Calculated properties

crystal  system  functional  remark  result
hexagonal chromium aluminum carbide (0001) covered by fcc silver(111)  -  r²SCAN+rVV10  -  W_sep 3.45 J/m²; closest atomic contact across the interface 2.82 Å; ΔΦ (Ag relative to Cr2AlC) -0.15 eV
Fm-3m CaTe(100) on P-3m1 MgCl2(0001)  -  r²SCAN+rVV10 with HSE06 band edges  -  VBM of CaTe relative to MgCl2 4.45 eV; CBM of CaTe relative to MgCl2 -0.53 eV
hexagonal chromium aluminum carbide (10-10)/orthorhombic BaPdS2(110) Schottky contact  -  r²SCAN+rVV10 with HSE06 band edges  this method failed a lab check: a barrier's change between two metals on one substrate  Ec − EF at the interface -0.02 eV; EF − Ev at the interface 1.22 eV
orthorhombic calcium sulfate (100) covered by hexagonal copper(I) iodide (10-10)  -  r²SCAN+rVV10  -  W_sep 0.16 J/m²; closest atomic contact across the interface 2.11 Å; interface dipole Δ 0.31 eV
substitutional Y on the Ti site at the C54-TiSi2(010)/Si(001) interface  1.35×10¹⁴ cm⁻²  HSE06  the contact is strongly strained; an idealized interface; the same calculation in r2SCAN failed its lab check  substitutional impurity energy on the Ti site in the second atomic layer of C54-TiSi2, relative to the main interface site 0.00 eV; E_bulk − E_interface for a substitutional dopant on the Ti site of C54-TiSi2, with E_interface taken at the main interface site 1.96 eV
gallium nitride (000-1) covered by ZrIr3  -  r²SCAN  -  interfacial energy γ 1.40 J/m²
monolayer BiOBr on CoSi2(111)  -  r²SCAN+rVV10 with HSE06 band edges  this method failed a lab check: a barrier's change between two contacts, against spectra  EF − Ev at the interface 3.064 eV
tetragonal cobalt distannide (101) covered by cubic erbium antimonide (100)  -  r²SCAN+rVV10  -  W_sep 0.91 J/m²; closest atomic contact across the interface 2.65 Å; ΔΦ (ErSb relative to CoSn2) -0.25 eV
In in place of Si at the interface of C49-TiSi2(021) on Si(110)  1.19×10¹⁴ per cm²  r²SCAN  a lone dopant may differ; an idealized interface; this method failed its lab check  electron Schottky barrier height shift, doped minus undoped -0.11 eV
Pm-3m PrB6(111) on I41/amd TbPO4(110)  -  r²SCAN+rVV10  -  closest atomic contact across the interface 1.73 Å; interface dipole Δ 0.35 eV
zinc oxide (0001) covered by platinum monobismuthide  -  r²SCAN  -  interfacial energy γ 1.01 J/m²
Nb5Si3 on CdTe(001)  -  r²SCAN  -  interfacial energy γ 0.88 J/m²
bcc niobium(100) covered by cubic SiC2N4(100) (distorted by relaxation)  -  r²SCAN+rVV10  this method missed its lab check  out-of-plane high-frequency dielectric constant of the film 2.33
tantalum(110)/YLF(112)  -  r²SCAN+rVV10  this method failed a lab check: a work of adhesion's change between two substrates  W_sep 0.82 J/m²; work of adhesion (capped at twice the metal surface energy) 0.82 J/m²; wetting angle 135 deg
cadmium sulfide (10-10) covered by dinickel silicide  -  r²SCAN with HSE06 band edges  this method failed a lab check: a barrier's change between two contacts on one III–V crystal; this method failed a lab check: a barrier's change between two nitrides or other such compounds on Si or Ge  Ec − EF at the interface 0.36 eV; EF − Ev at the interface 1.80 eV
Y0.9B0.1O1.5/4H-SiC heterojunction  -  r²SCAN  a learned potential made the glass  density of the insulating layer 4.816 g cm⁻³; gate dielectric optical permittivity ε_opt 3.675
antimony(0001)/sodium tantalate (120)  -  r²SCAN+rVV10  this method failed a lab check: a work of adhesion's change between two substrates  W_sep 0.24 J/m²; work of adhesion (capped at twice the metal surface energy) 0.24 J/m²
Fm-3m YSb(100) on Pm-3m NiAl(110)  -  r²SCAN+rVV10  -  W_sep 1.59 J/m²; closest atomic contact across the interface 2.63 Å; ΔΦ (YSb relative to NiAl) -0.84 eV
InxGa1−xAs (x = 0.625)/InxGa1−xAs (x = 0.75) interface on InP(001)  -  HSE06 + spin-orbit coupling  -  CBM of In0.75Ga0.25As relative to In0.625Ga0.375As -0.055 eV; VBM of In0.625Ga0.375As relative to In0.75Ga0.25As -0.032 eV; calculated band gap Eg of In0.625Ga0.375As 0.536 eV; calculated band gap Eg of In0.75Ga0.25As 0.448 eV
monoclinic AlGa3N4(010) [wurtzite (11-20)]/rhombohedral yttrium oxyfluoride (0001)  -  r²SCAN+rVV10 with HSE06 band edges  -  VBM of AlGa3N4 relative to YOF 2.01 eV; CBM of AlGa3N4 relative to YOF -0.91 eV
3C-SiC(001) covered by HfGa2  -  r²SCAN  -  interfacial energy γ 2.17 J/m²
SiGe(001) covered by erbium antimonide  -  r²SCAN with HSE06 band edges  this method failed its lab check; 4f levels left out  Ec − EF at the interface 0.28 eV; EF − Ev at the interface 0.75 eV
PtSeS on WTe2  -  HSE06 with r²SCAN's spin-orbit shift  unreliable, as it has next to no gap  calculated band gap Eg of WTe2 1.139 eV; calculated band gap Eg of PtSeS 2.111 eV
rhombohedral Ba2BiSbO6(11-20) covered by L12 ThRh3(110)  -  r²SCAN+rVV10  this method failed a lab check: work of separation  W_sep 2.06 J/m²
monoclinic Cu2SiS3(010)/orthorhombic Y3TaO7(100)  -  r²SCAN+rVV10 with HSE06 band edges  -  VBM of Cu2SiS3 relative to Y3TaO7 1.84 eV; CBM of Cu2SiS3 relative to Y3TaO7 -0.72 eV
Cmcm CaTi2O4(001) on P-4m2 Si3Ge(210) [diamond structure (310)]  -  r²SCAN+rVV10  this method failed a lab check: work of separation  W_sep 1.84 J/m²
rhodium(001)/baddeleyite-structured zirconia(−111)  -  r²SCAN+rVV10 with HSE06 band edges  -  Ec − EF at the interface 2.06 eV
indium arsenide (110) covered by CoGa3  -  r²SCAN with HSE06 band edges  this method failed its lab check  Ec − EF at the interface -0.37 eV; EF − Ev at the interface 0.62 eV
C substituting for Si at the TiN(001)/Si(001) interface  0.67×10¹⁴ cm⁻²  r²SCAN  an idealized interface; this method failed its lab check  ΔE_seg (bulk Si → interface) -0.87 eV; electron Schottky barrier height shift, doped minus undoped -0.08 eV
Fm-3m PrH2(111) on Fm-3m Ar(111)  -  r²SCAN+rVV10 with HSE06 band edges  this method failed a lab check: a barrier's change between two metals on one substrate; 4f levels left out  Ec − EF at the interface 2.23 eV; EF − Ev at the interface 8.18 eV
MgSi3 electrode on hafnium oxide  -  r²SCAN with HSE06 band edges  a learned potential made the glass; doubtful  EF − Ev at the interface 4.504 eV
β-AlInxGa1−xO3 (x = 0.5)/β-(AlxGa1−x)2O3 (x = 0.375) interface on β-Ga2O3(001)  -  a dielectric-dependent hybrid + spin-orbit coupling  this method failed a lab check: barrier for holes  VBM of β-AlIn0.5Ga0.5O3 relative to β-Al0.75Ga1.25O3 0.116 eV